Computed values

Ba9 O24 Sc2 Si6 [R-3, No. 148] / r²SCAN / formation energy from the elements -3.3 eV atom⁻¹